{"compound": "ZrSeTe", "space_group": "P3m1", "system": "sheet, 3 layers", "method": "rev-vdW-DF2", "DOS within ~0.2 eV of E_F [states/eV per atom]": 0.255}
{"compound": "hexagonal ReO3", "space_group": "P6322", "system": "tantalum on the rhenium site (Ta(Re)), under +1.5% of biaxial strain in the (0001) plane, 1 in 6", "method": "PBE", "DOS within ~0.4 eV of E_F [states/eV per atom]": 0.251}